crystal  space group  case  functional  work function [eV]
Au6Pd2Ta  C2/m, #12  (0 0 1) slab, 12.2 Å thick layer  MS-B86bl  4.79
AlGePt4Sc2  Amm2, #38  (0 1 0) slab, 3.5 Å thick layer  r2SCAN+SOC  3.15